{"compound": "BaHfAu2Ga2", "space_group": "Amm2", "method": "r2SCAN+SOC", "electronic density of states near the Fermi level (within about 0.4 eV) [states/eV per atom]": 0.378}
{"compound": "Y6Sb3Te2Se", "space_group": "C2/m", "method": "LDA (VWN)", "electronic density of states near the Fermi level (within about 0.4 eV) [states/eV per atom]": 0.409}
{"compound": "Zr2Pd4HgAu", "space_group": "Cmmm", "method": "AM05", "electronic density of states near the Fermi level (within about 0.4 eV) [states/eV per atom]": 0.461}
{"compound": "Ba4GeP", "space_group": "P4/mmm", "method": "hybrid DFT (HSE06)", "electronic density of states near the Fermi level (within about 0.4 eV) [states/eV per atom]": 0.456}